| compound | symmetry | case | functional | remark | result |
|---|---|---|---|---|---|
| TaNbP2 | Pmm2 | +0.75% biaxial strain in the (010) plane | GGA-PBEsol | - | mean atomic volume 16 A^3/atom |
| ordered Cs0.5Rb1.5S | P-4m2 | - | r²SCAN | - | softest optical mode frequency at q = 0 (negative if unstable) 44.62 cm-1 |
| In2LiAsTe2 | I-4m2 | - | r2SCAN+D4 | - | mean atomic volume 31 A^3/atom |
| GaTi5 | Cmmm | - | WC | - | density of states within about 0.2 eV of the Fermi energy 1.300 states/eV per atom |
| VMoTi2N4 | P3m1 | - | LAK | doubtful: it includes the strain energy of another functional's geometry | E_f -1.2 eV atom⁻¹ |
| Hf2S | P6_3/mmc | -2.4% biaxial strain in the (10-10) plane | rSCAN | - | theoretical energy gap 0.0 eV |
| Pd2Pt | I4/mmm | - | r²SCAN | - | mean atomic volume 15 A^3/atom |
| SrMg2TeO6 | R-3 | at 10 GPa | r²SCAN | - | static εr 10 |